DFT results

Q: What does SCAN give for a Te dopant on a Se site (Te_Se) (next to 3 Mo) in TaMoS₂Se₂ (space group P3m1) (substitution level 1/8) (remark: doubtful)?
A: The D(E) averaged from about 0.4 eV below to about 0.4 eV above EF is 0.349 states/eV per atom.

Q: What does PBE0 give for Al3As2Sb (space group Imm2)?
A: The theoretical bandgap energy is 2.44 eV.

Task: estimate the PET-OMat-S (machine-learned potential) result for GaAlNP (space group P3m1).
Answer: bulk modulus B 98 GPa

Task: estimate the PBE+D3(BJ) result for a 2D sheet of Fe₂AsCl (space group P4mm) (2-layer stack).
Answer: mean nearest-neighbour (NN) spacing 2.435 Å, thickness d from the bottommost to the topmost atom 9.497 Å and average interlayer spacing 6.034 Å

Task: estimate the PBEsol result for a (110)-oriented surface of δ-titanium nitride (film 10.5 angstroms in thickness).
Answer: work function 2.92 eV
In the lab, TiN (Fm-3m) shows a work function of 3.75 eV.

Q: What does PBE give for Li₄Ti₂SiGeO₁₀ (space group P4̄m2) (remark: doubtful: it includes the strain energy of another functional's geometry)?
A: The enthalpy of mixing ΔH_mix from the P4/nmm end members Li₂TiGeO₅ and Li₂TiSiO₅ is 1.871 meV atom⁻¹.

Task: estimate the r2SCAN result for an As dopant on a Ge site (As_Ge) in SiGe (space group Iba2) (substitution level 1/16) (remark: doubtful: it includes the strain energy of another functional's geometry).
Answer: energy of substitution 0.13 eV

Q: What does PET-OMAD-S (machine-learned potential) give for Cs₄SnTeS₃ (space group R3m)?
A: The bulk modulus B is 11 GPa.